First-principles data

## a-InGaZnO4, 10 non-hydroxyl O atoms (those within 4 Å of the defect) at interstitial H (charge +1; as a hydroxyl; nearest metals In at 2.6 Å, Ga at 2.7 Å, Zn at 2.7 Å, Zn at 2.8 Å and Ga at 3.0 Å)
DFT-r2SCAN results
remark: not checked against measurements; a learned potential made the glass; without the cell's charged background, about 0.2 eV higher per unit of positive charge
mean initial-state O 1s binding-energy shift (relative to the same atoms without the defect): 0.11 eV